Calculated properties

1. YMn2GeSi in I4mm, tetragonal: vdW-DF volume 17.0 Å³/atom
2. Pt2AuAl in P4/mmm, tetragonal: hybrid DFT (HSE06) volume 15.2 Å³/atom
3. Mn2Rh2BiSb in P-4m2, tetragonal: DFT (r2SCAN) volume 19.7 Å³/atom
4. SrMgAgSn2 in I-4m2, tetragonal: hybrid DFT (HSE06) elastic constant C33 99.42 GPa, elastic constant C44 29.64 GPa, Poisson's ratio (Hill average) 0.263, longitudinal speed of sound in a polycrystal 3.822 km/s, transverse speed of sound in a polycrystal 2.168 km/s, elastic Debye temperature 240.2 K
5. Ba2ZrPbO6 in Fm-3m, cubic: DFT (LDA) shear modulus (Hill average) 83.67 GPa, Young's modulus (Hill average) 212.8 GPa, highest zone-centre vibration of the computed cell 773.5 cm⁻¹, Poisson's ratio (Hill average) 0.272, longitudinal speed of sound in a polycrystal 5.945 km/s, transverse speed of sound in a polycrystal 3.329 km/s
6. Y4ScAlN6 in C2/m, monoclinic: PBE0+SOC bulk modulus 182 GPa
7. SrMgOTe in P63mc, hexagonal: SevenNet-l3i5 (machine-learned potential) volume 25.4 Å³/atom
8. AgCd2AlTe4 in I-42m, tetragonal, at 3 GPa: hybrid DFT (HSE06) calculated smallest direct gap 1.990 eV
9. Ga2B3As3Sb2 in Imm2, orthorhombic, at 16 GPa: HSE12s calculated band gap 0.00 eV
10. tetragonal zircon BiVO4 in I41/amd, tetragonal, +1.6% (001) biaxial strain, out-of-plane dimension fixed: LMBJ calculated smallest direct gap 3.294 eV
11. ordered Sr1.5Ca0.5Li in P4/mmm, tetragonal: hybrid DFT (HSE06) density of states within about 0.2 eV of the Fermi level 0.818 states/eV per atom
12. HfMnRuRh in F-43m, cubic: OFR2 formation energy -0.50 eV/atom
13. TaNi in P4/nmm, tetragonal: DFT (r2SCAN) lowest optical phonon at the zone centre (negative if imaginary) 142.0 cm⁻¹
14. Zn2Y2Cu2As3P in Cm, monoclinic, ε_biax = +2% in the (001) plane: PET-OMAD-S (machine-learned potential) (remark: without LO-TO splitting) highest zone-center phonon frequency 289 cm-1
15. Y2S2Te in P-3m1: TASK mean electron effective mass 0.58 m_e
16. In2AlAs2Sb in I-4m2, tetragonal, at 4.5 GPa: DFT (r2SCAN) volume 26.6 Å³/atom